formula	case	method	remark	E_ads per N atom vs. gas-phase NH3 − (3/2) H2, negative when exothermic [eV]
layer of atomic N on the Si-terminated tetragonal WSi2(112) surface	4.8 × 10¹⁴ N atoms/cm²	r2SCAN+rVV10 on rescaled rev-vdW-DF2 geometries	the same calculation in rev-vdW-DF2 missed its lab check on pure metals	0.03